Computed values

We ran DFT-r2SCAN on Ta7N9(110) surface (Immm) and found that its surface energy is 1.42 J/m2.
When BaSrScWO5N(001) surface (Imm2) is calculated with DFT-r2SCAN, the surface energy is 1.07 J/m2.
When Mn3Ga2Al(100) surface (Cmmm) is calculated with DFT-r2SCAN, the surface energy is 1.48 J/m2.
When orthorhombic tungsten(IV) oxide(011) surface (Pnma) is calculated with r2SCAN+U, the surface energy is 1.71 J/m2.
When La2BeGeO6(211) surface (Fm-3m) is calculated with DFT-r2SCAN, the surface energy is 1.05 J/m2.
When Mg3Nb4O12F2(110) surface (C2/c) is calculated with DFT-r2SCAN, the surface energy is 1.03 J/m2.
We ran r2SCAN+rVV10 on Ba2AgO3(001) surface (Immm) and found that its surface energy is 0.70 J/m2.
When ThRuAlH2(0001) surface (P63/mmc) is calculated with DFT-r2SCAN, the surface energy is 1.38 J/m2.